crystal; symmetry; case; functional; remark; result
H_i defect in amorphous In-Ge oxide, cation ratio In:Ge = 5:1; -; N = 155 atoms, sample 6; HSE06 (relaxed in HSE06) + transition-state theory with r2SCAN prefactors; "a learned potential made the glass; the activation energy is too high, to judge by measurements on In-Ga-Zn oxides"; "base-10 logarithm of the defect diffusivity in cm²/s at 100 °C in the +1 charge state -15.5; base-10 logarithm of the defect diffusivity in cm²/s at 200 °C in the +1 charge state -12.3; base-10 logarithm of the defect diffusivity in cm²/s at 300 °C in the +1 charge state -10.5; base-10 logarithm of the defect diffusivity in cm²/s at 400 °C in the +1 charge state -9.2"
the aqueous cleavage of the Si-H bond of SiH2(NH2)-H (a cluster model of hydrogen-rich nitride or polysilazane) by HF2⁻; -; 3 further explicit waters, etchant at 1 mol/L, associative path; r2SCAN-D4/SMD//B3LYP-D4; "this method missed its lab check; probably overstates the barrier, as another protonated group would leave first"; "effective activation Gibbs energy at 25 °C (maximum rise above the lowest preceding minimum, reactants included) 57.0 kJ/mol; log10 of the Eyring rate constant per bond (s⁻¹) at 25 °C and 1 M etchant 2.8"
amorphous Al2O3 with 7.2 OH groups/nm²; -; "C atom (in C12H33N4Zr; bonded to 2 H, N and C; one of 4 alike) of reacted Zr(NEtMe)4 (turned into C12H33N4Zr (with H from the slab, on O)), adsorbed at an areal density of 0.45/nm²"; r2SCAN ΔSCF on r2SCAN+rVV10 geometries; "its lab check passed, but had no case like this; one small patch, and a learned potential made the glass; the surface is metastable, as it has a lower form; other products may be lower"; C 1s core ionization energy (relative to the vacuum level of the surface with no adsorbate, calibrated using one experimental peak) 290.81 eV
the reactant complex of the gas-phase ligand exchange MoO2I2 + Al(N(CH3)2)3 → MoO2(N(CH3)2)I + Al(N(CH3)2)2I; -; singlet; PBE0-D3(BJ)//ωB97X-D3(BJ); not checked against measurements; 298 K enthalpy referenced to the isolated reactants -125.0 kJ/mol
Hf2Si2O5N2 (amorphous); -; reaction Hf-O + HBr → Hf-Br + H-O of one molecule with one Hf-O bond, at one 2.02 Å bond picked for a low transition state, with the attacked Hf bonded to 3 O and 2 N, and the leaving O to 1 Si and 1 Hf at an angle of 104° to the bond; r2SCAN+rVV10; "this method missed its lab check on reaction energies; a learned potential made the glass; the search is unsure in glasses with a metal; the attacked bond doesn't fully break"; reaction energy relative to the gas-phase molecule and the pristine glass (negative = exothermic) 0.10 eV
beta-Si3N4 (0001) (clean surface); -; "F atom (bonded to C; F-C 1.39 Å; one of 3 alike) of intact adsorbed hexafluorobutadiene, adsorbed at an areal density of 0.67/nm²"; PBEsol ΔSCF on r2SCAN+rVV10 geometries; "not checked against measurements; the surface is metastable, as it has a lower form; at best metastable, as a reacted form is lower"; core-level F 1s binding-energy shift relative to F bonded to C in gaseous C4F6, a mean over 3 such atoms -2.25 eV
Si vacancy with added 3 H near the interface of HfO2/SiO2 on Si(001); -; d = 3.0 Å into Si, interface 1: upper Si(001)/SiO2; DFT-HSE06; "one site in one model; a nearby site is lower; a lower state of another sort isn't counted; not checked against measurements"; "binding energy (positive if bound) relative to 3 separate atoms of interstitial H 6.5 Å into the Si (Fermi level at the VBM of Si) 5.10 eV; binding energy (positive if bound) relative to 3 separate atoms of interstitial H 6.5 Å into the Si (Fermi level at mid-gap of Si) 6.67 eV"
WO3 (amorphous); -; reaction W-O + H2O → W-OH + H-O of one molecule with one W-O bond, local geometry of one site selected for a low transition state: W–O 1.76 Å, W–O–W 126°, 5 O nearest neighbours at the attacked W, 2 W at the leaving O; PBE0-D3(BJ) on r2SCAN+rVV10 geometries; "barely checked against measurements; a learned potential made the glass; other bonds change too; its cells are open ones, with large voids; probably about 0.2 eV too low, to judge by coupled cluster on molecules; the search is unsure in glasses with a metal"; "energy of the activated complex relative to the free gas and the bare glass -0.06 eV; barrier to reaction from the molecule's energetically most favourable state beside the bond 0.37 eV"
Mo3Al; Pm-3n; In on Al's site; optB86b-vdW on r2SCAN geometries; not checked against measurements; heat of solution of indium (references: bulk In and bulk Al) 1.66 eV
α-cristobalite SiO2(101) surface with 4.9 single silanol groups per nm²; -; "band of the N-N stretch of NH bonded to Hf and N (mixed with the symmetric N-C stretch of CH3 bonded to N; rock of CH3 bonded to N; one mode per cell) at the reacting site after the step O-HfCl3* + Me2NNH2 → O-HfCl2(NHNMe2)* + HCl (earlier: HfCl4 binds at O-H and loses Cl as HCl), 1.6 nm² per periodic cell"; r2SCAN+rVV10; "such values missed their lab check in r2SCAN+rVV10; the product may have lower forms"; ν̃_harm 1024 1/cm
amorphous gallium zinc oxide with an atomic Ga:Zn ratio of 1:5; -; Zn atom (bonded to 4 O at 1.92 to 2.08 Å), non-defective cell, melt-quench realization 7; DFT-r2SCAN; "such values missed their lab check; a learned potential made the glass"; "⁶⁷Zn quadrupolar coupling constant C_Q -22.0 MHz; EFG asymmetry parameter η 0.71"
rutile-type TiO2 with 1 In on the Ti sublattice and 1 F on the O sublattice per 16-formula-unit cell; -; most stable arrangement identified, unstressed, Cm (No. 8), ideal rutile frame with a ≤ b, mechanically clamped monodomain at 0 K; r2SCAN+rVV10 with PBEsol's Born charges and ε∞; "this method missed its lab check; a very soft mode makes the permittivity uncertain along one axis; functionals disagree on how polar it is; the cell is polar, so this may be a frozen ferroelectric's response; undoped rutile TiO2 comes out much too soft"; "minimum principal static relative permittivity 199; intermediate principal value of the static permittivity tensor 286; highest principal value of the static permittivity tensor 660"